First-principles data

We ran BLYP on substitutional iodine on the sulfur site (IS) in hexagonal β-CuCNS (1 in 8) (remark: doubtful: it includes the strain energy of another functional's geometry) and found that its substitution energy is 2.13 eV.

We ran GGA-PBEsol on the (110) surface of Co2AgAl3 in P4/mmm (6.0 Å film) and found that its density of states N(E) averaged over approximately EF ± 0.2 eV is 0.783 states/eV per atom.

When an AlNiPtCo(11-20) slab in R3m, #160 (8.1 Å film) is calculated with GGA-PBEsol, the average distance from each atom to its closest neighbor is 2.387 Å, the z_max − z_min of the slab's atomic positions is 7.174 Å and the minimum atomic pair distance r_min is 2.299 Å.

We ran HSE06 hybrid DFT on an Y2CaSe4(1 1 0) slab in Imma, #74 (5.8 Å film) and found that its valence band maximum below the vacuum level is 5.95 eV.

When the (100) surface of MgSc2Pt2 in P4/mbm (7.5 Å film) is calculated with DFT-LDA (remark: doubtful), the density of states N(E) averaged over approximately EF ± 0.2 eV is 0.747 states/eV per atom.

When a Ni2CoTe2(0 1 0) slab in Ibam, #72 (10.4 Å film) is calculated with HSE06 hybrid DFT, the density of states N(E) averaged over approximately EF ± 0.2 eV is 0.317 states/eV per atom.

When neutral antisite carbon on the silicon sublattice (CSi) (site 2 of 2) in MoTiSi2C4 in P3m1, #156 (32-atom cell) is calculated with GGA-PBEsol, the density of states N(E) averaged over approximately EF ± 0.4 eV is 0.369 states/eV per atom.

We ran r²SCAN+D3(BJ) on an Al2Ru3Ti(1 1 0) slab in P4/mmm, #123 (8.5 Å film) (remark: doubtful: it includes the strain energy of another functional's geometry) and found that its γ_surf is 2.97 J m⁻².